Calculated properties

r²SCAN predicts that the (0 0 1) facet of IrSi in P213 (4.7-Å-thick slab) has an avg. NN distance rNN of 2.393 angstrom, a slab thickness between the outermost nuclei of 2.907 angstrom and a separation of the closest pair of atoms of 2.390 angstrom. MS2 gives a neutral vacant As site in Ge2As2Te5 in P-3m1 (36-atom supercell, referenced to the pure elements) (remark: doubtful: it includes the strain energy of another functional's geometry) a defect formation energy of 0.75 eV. HSE gives Br substituting for Te (site 1 of 3) in MoVSeTe3 in P3m1 (1 out of 12) a cell spin magnetic moment of 5.045 μ_B and a maximum site-projected spin moment of 1.567 μ_B. GGA-PBEsol gives Mg2Hg2Se3S in Fmm2 a bulk modulus of 51 GPa. GGA-PBEsol predicts that the (111) surface of vacancy-ordered double perovskite Rb2WCl6 in Fm-3m (5.7 Å film) has a mean density of states in a window of roughly ±0.2 eV centred on EF of 1.306 states/eV per atom. MACE-MPA-0 (machine-learned potential) gives HfSnSe2S2 in P1 a bulk modulus of 49 GPa. GGA-PBEsol predicts that NaAgO in F-43m has an enthalpy of formation of -0.49 eV atom⁻¹. HSE06@PBE gives the (11-20) surface of CdSnMoO6 in P312 (5.3 Å film) a calculated lowest direct band-gap energy E_dir of 4.144 eV. GGA-PBE predicts that RuCuAl4 in P4/mmm has a mean density of states in a window of roughly ±0.2 eV centred on EF of 0.464 states/eV per atom. LDA gives Zn substituting for In (site 3 of 3) in Ga2In3As5 in Cm (1 out of 9) (remark: doubtful: it includes the strain energy of another functional's geometry) a substitutional energy of 0.36 eV. GGA-PBE predicts that the (0 1 0) facet of GeSi3C4 in Cm (4.3-Å-thick slab) (remark: doubtful: the gap is so narrow that the bands may be crossed or inverted) has a calculated lowest direct band-gap energy E_dir of 0.075 eV. r²SCAN predicts that the (1 0 0) facet of TaAs2 in C2/m (16.2-Å-thick slab) has a surface energy of 1.62 J m⁻².